Calculated properties

MgAs2O6 in P-31m, (10-12) surface by PBEsol => ionization potential 7.41 eV
nickel aluminum sulfide Ni₃Al₅S in R3̄m by a learned potential, harmonic, on a structure that the potential relaxed and DFT didn't => lowest optical phonon at Γ (negative if imaginary) by a learned potential 22 cm⁻¹, highest phonon at Γ without the LO shift by a learned potential 511 cm⁻¹, lowest phonon among the waves that double the cell (negative if imaginary) by a learned potential -54 cm⁻¹, most imaginary phonon (negative, or 0 if there is none) by a learned potential -54 cm⁻¹, top of the phonon spectrum by a learned potential 511 cm⁻¹
intermetallic LiPt₈Cu₁₅ in Fmmm by r2SCAN => energy of formation -0.19 eV per atom
zinc silicon phosphide (ZnSiP₂) in Pna2₁ by r2SCAN => net moment 0.00 μB per atom
intermetallic YCu₃Al₂ in Cmmm by r2SCAN => net moment 0.00 μB per atom
RbAlSi in P4/nmm, (001) surface by r2SCAN => surface energy 0.06 J/m²
Sm₁₈Si₄As₁₇ in R3̄m by r2SCAN => energy of formation -1.60 eV per atom
magnesium indium telluride (MgIn₂Te₄) in R3̄m by HSE06+D3 => calculated least direct gap 1.14 eV, calculated band gap with spin-orbit coupling 0.87 eV, density 5.61 g/cm³, energy above competing phases 5 meV/atom [expt.: MgIn2Te4 (β-Cu2HgI4 type, I-42m): density 5.39 g/cm³]
Ni3PdPt6B in Cmcm by r2SCAN => density 16.26 g/cm³, energy above competing phases 61 meV/atom, cohesive energy 5.42 eV/atom, states at Fermi level 0.70 per eV per atom
titanium vanadium oxide Ti₃VO₆ in Pc by r2SCAN => shear modulus 86 GPa, Young's modulus 227 GPa
α-AlF3 in R-3c by r2SCAN => depth of the self-trapped hole's level 4.07 eV, hole self-trapping energy 1.62 eV
LiAl₂O₂N in Cmc2₁ by r2SCAN+rVV10 => net moment 0.00 μB per atom
CaSn2S3 in P-3m1 by r2SCAN+rVV10 => density 4.28 g/cm³, energy above competing phases 98 meV/atom, cohesive energy 4.12 eV/atom
NaLa(O₂)₂(001) surface in P1̄ by r2SCAN => surface energy 0.37 J/m²
Gd2MgHfO6 in P21/c by r2SCANh => net moment 0.00 μB per atom
copper scandium oxide Cu₂Sc₂O₅ in Pna2₁, (101)-oriented surface by r2SCAN+U (remark: may be polar) => surface energy 1.42 J/m²
manganese nickel nitride antiperovskite(110) surface by r2SCAN => surface energy 1.66 J/m²
magnesium zinc oxide Mg₃ZnO₄ in Pmma by HSE06 => complexity factor of the electrons in HSE06 1, electron mass in HSE06, in the lightest direction 0.33 mₑ, electron mass in HSE06, in the heaviest direction 0.36 mₑ, least vertical distance from the electrons' band to the next, near its edge, in HSE06 2.42 eV, assured complexity factor of the electrons in HSE06 1, assured density-of-states mass of the electrons in HSE06 0.34 mₑ
TlTa2S4 in P21/m by r2SCAN => shear modulus 23 GPa, Young's modulus 60 GPa
Ba2SrIrO6 in C2/m, (010) surface by r2SCAN (remark: about 1.9 eV less on a face of like energy) => semilocal electron affinity 4.03 eV, semilocal ionisation energy 4.77 eV
Co₂OsGe₂As₄(010) surface in P2₁/c, non-spin-polarized by r2SCAN => surface energy 1.36 J/m²
Ti₆CCl₁₄ in Cmce by r2SCAN+U => bulk modulus 16 GPa
intermetallic Sc₄Ir₃Hg₂ in I4/mmm by r2SCAN => net moment 0.00 μB per atom
tribasic sodium phosphate (Na₃PO₄) in P2₁3 by HSE06 => calculated least direct gap 5.62 eV
gallium iridium vanadium oxide GaIrV₂O₈ in C2/m by r2SCAN+U => bulk modulus 111 GPa
Ga4Te3S in R3m, (0001) surface by r2SCAN+rVV10 => surface energy 0.12 J/m²
MnV2O7 in Cc, element: O by r2SCAN+U => energy of a vacancy of O in a face -0.30 eV
Sr2ScSbO6 in P21/c by HSE06 => calculated least direct gap 5.71 eV, calculated band gap with spin-orbit coupling 5.71 eV
nickel titanium (TiNi) in Pnma by r2SCAN => shear modulus 58 GPa, Young's modulus 154 GPa [expt.: TiNi (austenite, Pm-3m): Young's modulus 83 GPa (approximate value); TiNi (phase not stated): shear modulus 27 GPa (parent (austenite) phase)]
Sr2GaMoO5N in Cc, (22-1) surface by r2SCAN => surface energy 0.60 J/m²
scandium hafnium nitride ScHf₂N in C222₁ by r2SCAN => net moment 0.00 μB per atom
intermetallic WNiPt(131̄) surface in C2/c, non-spin-polarized by r2SCAN => work function 5.13 eV